Calculated properties

mBEEF run on Tl5In3Te4 [P3m1] (remark: doubtful: it includes the strain energy of another functional's geometry) finished: enthalpy of mixing ΔH_mix from the P-3m1 end members In2Te and Tl2Te = 8.676 meV/atom